[PBEsol] GeSnSi4N8 (P1), +2.4% uniaxial strain along [100], other dimensions held (remark: doubtful): harmonic mean of the directional hole effective masses = 1.329 m0, elastic strain energy = 7.803 meV per atom
[PBEsol] HfZr₃O₈ (No. 65), in the unit cell of HfTi₃O₈: harmonic mean of the directional hole effective masses = 1.820 m0
[PBE+D3(BJ)] ScAl2B3N6 (Amm2), on the lattice of GaAl2B3N6 (remark: doubtful): harmonic mean of the directional hole effective masses = 1.637 m0
[PBE] Sc5InN6 (Cmmm), +2% biaxial strain in the (100) plane, other dimensions held: harmonic mean of the directional hole effective masses = 0.348 m0, elastic strain energy = 12.16 meV per atom, average in-plane stress (tensile positive) = 8.057 GPa
[r2SCAN] AlInPAs (No. 160), +1.6% (112̄0) biaxial strain, out-of-plane dimension fixed: harmonic mean of the directional hole effective masses = 0.199 m0
[PBE] BaSn3O4 (Cm), on the lattice of PbSn3O4: harmonic mean of the directional hole effective masses = 1.383 m0
[TPSS] hexagonal La₂O₃ (No. 164), (0001) plane strained biaxially by -1.6% (remark: doubtful): harmonic mean of the directional hole effective masses = 1.404 m0
[r2SCAN+rVV10] Mo₃WTe₈ (No. 44), +2% (010) biaxial strain, out-of-plane dimension fixed: harmonic mean of the directional hole effective masses = 1.203 m0, average in-plane stress (tensile positive) = 2.993 GPa
[LDA] AlB₃N₄ (No. 44) (remark: doubtful): harmonic mean of the directional hole effective masses = 1.149 m0
[PBEsol+U] Hf2ZrSiO8 (I-4m2): harmonic mean of the directional hole effective masses = 2.788 m0
[LDA] TiO₂-II, +1% uniaxial deformation along [001]: harmonic mean of the directional hole effective masses = 1.380 m0, elastic strain energy = 0.788 meV per atom, uniaxial stress σ (positive in tension) = 2.781 GPa; vs measured: unstrained TiO2 (anatase, I41/amd): hole mass 0.8 m_e (298 K)
[PBEsol] PbSrSb₄O₁₂ (No. 162) (remark: doubtful): harmonic mean of the directional hole effective masses = 2.562 m0